SiH₃I* dissociation to SiH₃* + I* over Si-terminated TiSi(210) (lattice constants b < c < a) by r²SCAN+rVV10//rev-vdW-DF2 (remark: the same calculation in rev-vdW-DF2 missed its lab check; it probably has a faster way to split) → forward activation barrier from the adsorbed reactant 0.01 eV, E_a,app (from the gas-phase reactant) -1.81 eV
Pca2₁ Hf₀.₅Zr₀.₅O₂ with 6.25% Ti on the cation sites, film orientation (001), biaxial strain -2%, one Hf₁₅Zr₁₅Ti₂O₆₄ SQS, switching path: uniform, polar ↔ spacer layer swap by HSE06 on r²SCAN+rVV10 geometries → calculated bandgap (at the transition state) 4.77 eV